First-principles data

The reaction Ge-O + H2 → Ge-H + H-O of one molecule with one Ge-O bond in GeO2 (amorphous) (in the product structure for one 1.77 Å bond of the attacked GeO4 unit, selected for low transition-state energy, the leaving O bridging 2 Ge at an angle of 116°) was studied in r²SCAN+rVV10 (remark: a learned potential made the glass; reducing the cations instead may be far more favourable), where its distance from the attacked Ge to the leaving O equals 2.99 Å, its distance from the attacked Ge to the molecule's attacking H equals 1.50 Å, its distance from the molecule's attacking H to the transferred H equals 3.03 Å and its distance from the leaving O to the transferred H equals 0.97 Å.